DFT results

According to DFT-PBEsol, Sr substituting for K (16-fold site) in K3LiGe4 [Pnma] (1 in 12) (remark: doubtful) has a net μ_spin per cell of 0.500 μ_B and a maximum local spin moment of 0.026 μ_B.
At the DFT-PBEsol level, Bi substituting for Ge in GeN4Si2 [Cc, monoclinic] (1 in 4) shows a net μ_spin per cell of 0.928 μ_B and a maximum local spin moment of 0.160 μ_B.
According to PBE+D3(BJ), a neutral Mg-on-Al antisite defect in Al2MgO6Si [P-3m1, trigonal] (40-atom cell) (remark: doubtful) has a net μ_spin per cell of 0.372 μ_B and a maximum local spin moment of 0.186 μ_B.
At the DFT (r2SCAN) level, a neutral Sb vacancy in In3AlP3Sb [R3m] (32-atom cell) (remark: doubtful: the moment doesn't fit the electron count, so bands are partly filled on this k-mesh) shows a net μ_spin per cell of 0.779 μ_B and a maximum local spin moment of 0.087 μ_B.
According to hybrid DFT (HSE06), In substituting for Ti (site 2 of 2) in HfO8Ti2W [Cmm2, orthorhombic] (1 in 4) has a net μ_spin per cell of 1 μ_B and a maximum local spin moment of 0.399 μ_B.
At the DFT-PBEsol level, a neutral As vacancy in AlInGa2P3As [Pm] (32-atom cell) (remark: doubtful) shows a net μ_spin per cell of 0.215 μ_B and a maximum local spin moment of 0.027 μ_B.
According to HSEsol, P substituting for C (next to 1 Si and 3 Ti) in C2SiTi [R3m, rhombohedral] (1 in 14) (remark: doubtful) has a net μ_spin per cell of 0.497 μ_B and a maximum local spin moment of 0.068 μ_B.
At the DFT-PBE level, Si substituting for P (site 2 of 2) in In3P2As [P3m1] (1 in 8) (remark: doubtful) shows a net μ_spin per cell of 0.222 μ_B and a maximum local spin moment of 0.028 μ_B.
At the DFT-PBE level, C substituting for N (site 5 of 6) in AlGa2N3 [P3m1, trigonal] (16.7% C) (remark: doubtful) shows a net μ_spin per cell of 0.210 μ_B and a maximum local spin moment of 0.094 μ_B.
According to PBE+D3(BJ), a neutral Se-on-Mo antisite (site 1 of 4) in Mo4SSe7 [Pm] (24-atom cell) has a net μ_spin per cell of 0.025 μ_B and a maximum local spin moment of 0.004 μ_B.
At the DFT-PBEsol level, N substituting for O (next to 1 Ti) in O6Pb2TiZr [P4mm, tetragonal] (16.7% N) shows a net μ_spin per cell of 1 μ_B.
According to DFT-PBE, Pb substituting for Ga (next to 3 As and 1 Sb) in As2Ga3Sb [P3m1, trigonal] (8.33% Pb) (remark: doubtful) has a net μ_spin per cell of 0.193 μ_B and a maximum local spin moment of 0.016 μ_B.
According to DFT-PBE, a neutral B vacancy defect in calcite-type BInO3 [R-3c, rhombohedral] (40-atom cell) has a net μ_spin per cell of 3 μ_B and a maximum local spin moment of 0.820 μ_B.
According to PBE+D3(BJ), V substituting for Nb in NbMoSe2Te2 [P-6m2] (25% V) has a net μ_spin per cell of 1.504 μ_B and a maximum local spin moment of 0.881 μ_B.
At the DFT-PBEsol level, a neutral Ge vacancy defect (site 1 of 2) in Ge2N4Si [Cc, monoclinic] (28-atom cell) shows a net μ_spin per cell of 4.001 μ_B.
At the r2SCAN+D3(BJ) level, As substituting for S (site 1 of 3) in Hf2S6Zr [P-3m1, trigonal] (1 in 24) (remark: doubtful: the moment doesn't fit the electron count, so bands are partly filled on this k-mesh) shows a net μ_spin per cell of 0.750 μ_B and a maximum local spin moment of 0.217 μ_B.
According to PBE+D3(BJ), P substituting for O (site 1 of 2) in GeMg2O4 [P-3m1, trigonal] (1 in 16) has a net μ_spin per cell of 1 μ_B and a maximum local spin moment of 0.255 μ_B.
According to WC, As substituting for S in a sheet of GaS (under +1.2% of biaxial strain in its plane, 25% As) (remark: doubtful: the moment doesn't fit the electron count, so bands are partly filled on this k-mesh) has a net μ_spin per cell of 0.638 μ_B and a maximum local spin moment of 0.107 μ_B.
According to revPBE, Si substituting for As in In4AlGaP4As2 [P2] (1 in 4) (remark: doubtful) has a net μ_spin per cell of 0.330 μ_B and a maximum local spin moment of 0.118 μ_B.
According to r2SCAN+rVV10, a neutral Al vacancy (site 3 of 3) in ScAl3O6 [R3] (40-atom cell) has a net μ_spin per cell of 3 μ_B and a maximum local spin moment of 0.518 μ_B.
At the DFT-PBEsol level, Pd substituting for Cu in Cu2Ga2S3Se [C2, monoclinic] (12.5% Pd) (remark: doubtful) shows a net μ_spin per cell of 0.223 μ_B and a maximum local spin moment of 0.086 μ_B.
At the hybrid DFT (HSE06) level, a neutral N vacancy defect in AlN [F-43m, cubic] (32-atom cell) (remark: doubtful) shows a net μ_spin per cell of 0.250 μ_B and a maximum local spin moment of 0.009 μ_B.
At the DFT (LDA) level, In substituting for Zn in SZn [P3m1, trigonal] (1 in 18) (remark: doubtful) shows a net μ_spin per cell of 0.333 μ_B and a maximum local spin moment of 0.142 μ_B.
According to DFT-PBEsol, Ga substituting for Si (site 4 of 4) in GeN8Si4Sn [P1, triclinic] (1 in 8) has a net μ_spin per cell of 0.999 μ_B and a maximum local spin moment of 0.119 μ_B.